Computed values

* Al(CO3)F in No. 174: the Bethe-Salpeter equation for an X-ray absorption spectrum (on r2SCAN's bands) cross-section at the first peak of the C K edge by the Bethe-Salpeter equation 9.10 Mb
* Si2CN4 in No. 176, element: C: the Bethe-Salpeter equation for an X-ray absorption spectrum (on r2SCAN's bands) cross-section at the first peak of the C K edge by the Bethe-Salpeter equation 5.80 Mb
* CAsOF7 in Cm: the Bethe-Salpeter equation for an X-ray absorption spectrum (on r2SCAN's bands) cross-section at the first peak of the C K edge by the Bethe-Salpeter equation 9.90 Mb